Simulation summary

When lead copper oxide (Pb₄CuO₅) (#75) is calculated with r2SCAN+rVV10, the max. atomic moment is 0.59 Bohr magnetons, the net magnetization is 0.00 T and the energy of the lowest non-ferromagnetic order relative to the ferromagnetic state is -23 meV per magnetic atom.